Simulation summary

adsorbed CH3C(CH)OH on Ru(0001) | rev-vdW-DF2 | shortest bond from adsorbate C to surface Ru 2.04 Å | shortest bond from adsorbate O to surface Ru 2.29 Å | longest C-H bond length within the adsorbate 1.14 Å | longest C-C bond length within the adsorbate 1.50 Å | C-O bond length within the adsorbate 1.45 Å | O-H bond length within the adsorbate 0.98 Å